Computed values

r2SCAN with HSE06 band edges predicts that Gaᵢ in AlGa₇O₁₂ (No. 2) (under the most favorable growth conditions for the defect) has a formation energy (E_F = E_g/2) of 0.85 eV.
r2SCAN with HSE06 band edges gives Sc_Nb in NbScO₄ (No. 30) (under the most favorable growth conditions for the defect) a formation energy (E_F = E_g/2) of 0.97 eV.
r2SCAN with HSE06 band edges predicts that Sb_Sn in ilmenite-type SnZnO₃ (under the most favorable growth conditions for the defect) has a formation energy (E_F = E_g/2) of -1.37 eV.
r2SCAN with HSE06 band edges predicts that Nb on Sn's site in rutile SnO2 (P42/mnm) (in the growth that favours it most) (remark: further charges may be stable) has a formation energy (E_F = E_g/2) of -1.21 eV.
r2SCAN+rVV10 with HSE06 band edges gives F_O in Ba₃Sb₂O (No. 55) (under the most favorable growth conditions for the defect) (remark: further charges may be stable) a formation energy (E_F = E_g/2) of 0.01 eV.
r2SCAN with HSE06 band edges gives Fᵢ in ReO3-type ScF₃ (under the most favorable growth conditions for the defect) a formation energy (E_F = E_g/2) of -0.12 eV.
r2SCAN with HSE06 band edges gives Sb_Ba in BaSbO₂Cl (No. 63) (under the most favorable growth conditions for the defect) (remark: further charges may be stable) a formation energy (E_F = E_g/2) of 0.87 eV.
r2SCAN with HSE06 band edges predicts that Sc_Zn in AlInZnO₄ (No. 63) (under the most favorable growth conditions for the defect) (remark: further charges may be stable) has a formation energy (E_F = E_g/2) of -0.19 eV.